Simulation summary

Q: What does r2SCAN give for O3Y2 (Ia-3) (bixbyite, tensile strain along [110] with the remaining stresses zero)?
A: The bond distance r_Y–O (bond with the largest elongation, ε_tensile = 0%) is 2.248 Å, the bond distance r_Y–O (bond with the largest elongation, ε_tensile = 1%) is 2.262 Å, the bond distance r_Y–O (bond with the largest elongation, ε_tensile = 2.5%) is 2.284 Å, the bond distance r_Y–O (bond with the largest elongation, ε_tensile = 5%) is 2.324 Å, the bond distance r_Y–O (bond with the largest elongation, ε_tensile = 7.5%) is 2.370 Å and the bond distance r_Y–O (bond with the largest elongation, ε_tensile = 10%) is 2.427 Å.